Q: What does r2SCAN+rVV10 give for Sn2Ra3O5S2 (I4/mmm)?
A: The mean atomic volume is 18.8 Å³/atom.

Q: What does r2SCAN+D4 give for SiTe2 (R-3m)?
A: The crystallographic density D_x is 5.50 g/cm3, the E_compound − E_competing phases is 137 meV atom⁻¹ and the electronic density of states at the Fermi level N(E_F) is 0.52 per eV per atom.
As measured, SiTe2 (CdI2 type, P-3m1) has a density of 4.39 g/cm³ (pycnometry).

Task: estimate the HSE06 with independent particles result for MoO3 (R3c) (wavelength: 193).
Answer: HSE06 absorption coefficient at 193 nm 140.44 per μm, ε_∞ (HSE06-IPA) 5.18 and Abbe number ν_d calculated with HSE06 bands 17.1
In experiments on MoO3 (Pnma), the electronic permittivity is 5.31.

Q: What does r2SCAN+rVV10 give for Be2(NH3)B2N2F4 (P3)?
A: The crystallographic density D_x is 1.83 g/cm3, the E_compound − E_competing phases is 24 meV atom⁻¹ and the cohesion energy is 5.23 eV atom⁻¹.

Q: What does r2SCAN+U give for CrAlO3 (R3c)?
A: The crystallographic density D_x is 4.61 g/cm3 and the E_compound − E_competing phases is 17 meV atom⁻¹.

Task: estimate the r2SCAN result for GaMoNb2 (P4_2/mmc).
Answer: heat of formation -0.22 eV atom⁻¹

Q: What does r2SCAN give for CsFe2Te2 (Cmmm)?
A: The crystallographic density D_x is 5.69 g/cm3, the E_compound − E_competing phases is 73 meV atom⁻¹ and the cohesion energy is 3.39 eV atom⁻¹.

Q: What does r2SCAN+U give for GdNiO3 (Pnma)?
A: The mean atomic volume is 10.8 Å³/atom.

Q: What does Boltzmann equation in the hybrid HSE06 give for CaMgSn3O8 (P63mc) (temperature: 300)?
A: The orientation-averaged phonon thermal conductivity at 300 K calculated with the HSE06 hybrid functional is 10.3 W/(m·K), the phonon thermal conductivity κ_ph in the direction where it is lowest, from the Boltzmann equation with HSE06 at 300 K is 6.29 W/(m·K), the max/min LTC anisotropy at 300 K (DFT-HSE06 + BTE) is 1.97, the average phonon linewidth as a percentage of frequency at 300 K from a BTE calculation at the HSE06 level is 1.33 % and the relative weight of the Wigner coherence term in κ_lat at 300 K (BTE with the HSE06 hybrid functional) is 3.69 %.

Q: What does r2SCAN give for Zr2TiB6 (P6/mmm)?
A: The heat of formation is -1.06 eV atom⁻¹.

Task: estimate the r2SCAN+rVV10 result for Bi3TlRb2 (P-3m1).
Answer: crystallographic density D_x 6.75 g/cm3, E_compound − E_competing phases 56 meV atom⁻¹, cohesion energy 2.25 eV atom⁻¹ and electronic density of states at the Fermi level N(E_F) 0.034 per eV per atom

Q: What does HSE06 give for SrLaVO5 (P21/c) (remark: with a line 83% as strong at 349 cm⁻¹)?
A: The position of the strongest Raman peak (HSE06) is 958 cm⁻¹.

Task: estimate the r2SCAN+rVV10 result for In2HgTe4 (P-42c) (temperature: 300).
Answer: maximum directional lattice thermal conductivity at 300 K from the Boltzmann transport equation with r2SCAN 1.41 W/(m·K), isotopically pure average lattice thermal conductivity at 300 K (r2SCAN, BTE) 1.39 W/(m·K), four-phonon contribution to the total scattering rate of heat-carrying phonons at 300 K (BTE, r2SCAN) 18.9 %, phonon mean-free-path at a normalised accumulated thermal conductivity of 0.5 at 300 K (Peierls–Boltzmann equation, r²SCAN) 42.8 nm, lattice thermal conductivity κ_a at 300 K from r2SCAN BTE calculations 1.41 W/(m·K) and κ_lat,b (300 K, BTE, r2SCAN) 1.41 W/(m·K)

Q: What does HSE06 give for BeSr2Si2O7 (P-42_1m)?
A: The calculated E_g^dir is 7.00 eV.

Q: What does PBEsol give for AgIr2HfMg2 (P4/mmm)?
A: The square-wire resistivity ρ (w = 8 nm, T = 300 K) is 11.4 μΩ cm.

Task: estimate the Boltzmann equation in the hybrid HSE06 result for Ga2GeO5 (Pbcm) (temperature: 300).
Answer: average lattice thermal conductivity at 300 K from the Boltzmann transport equation (HSE06) 12.49 W/(m·K), HSE06 lattice thermal conductivity along the least conductive direction at 300 K 7.93 W/(m·K), HSE06 anisotropy ratio (max/min) of the lattice thermal conductivity at 300 K 2.5, average frequency-normalised phonon broadening at 300 K at the HSE06 level 1.5 % and relative weight of the Wigner coherence term in κ_lat at 300 K (BTE with the HSE06 hybrid functional) 3.80 %

Q: What does r2SCAN+rVV10 give for In4Se3S2 (C2/m)?
A: The net spin moment is 0.00 μB/atom.

Task: estimate the r2SCAN+rVV10 result for In4Se2S3 (C2/m).
Answer: reflectivity difference ΔR between polarisations at λ = 555 nm 6 points

Task: estimate the r2SCAN result for Be4Hf3LuGe4 (Fmm2).
Answer: net spin moment 0.00 μB/atom

Q: What does HSE06 give for Be2SiS4 (Pmn2_1)?
A: The calculated band gap E_g is 4.07 eV.

Task: estimate the r2SCAN result for Gd2Si3O9 (P63/mcm) (remark: without LO-TO splitting).
Answer: ω_max(Γ) 1077 cm⁻¹

Task: estimate the Boltzmann equation in r2SCAN result for GaScO3 (C2/m) (temperature: 300, grain: 20).
Answer: directionally averaged lattice thermal conductivity κ_L at 300 K from the r2SCAN phonon BTE 21.99 W/(m·K), smallest principal value of the lattice thermal conductivity tensor at 300 K from the Boltzmann transport equation with r²SCAN 15.38 W/(m·K), highest-to-lowest directional ratio of lattice thermal conductivity κ_l at 300 K obtained by solving the BTE with r2SCAN force constants 2.09, r2SCAN BTE mode-averaged phonon linewidth normalized by frequency at 300 K 1.00 %, r2SCAN BTE coherent share of κ_lat at 300 K 1.00 % and average lattice thermal conductivity at 300 K for a grain size of 20 nm (r2SCAN) 7.2 W/(m·K)

Task: estimate the r2SCAN result for AlMgBi2La2Sr5O9 (Cmmm).
Answer: heat of formation -2.79 eV atom⁻¹

Task: estimate the r2SCAN+rVV10 result for ScSbTe3(0001) surface (R3m).
Answer: surface energy γ 0.25 J/m²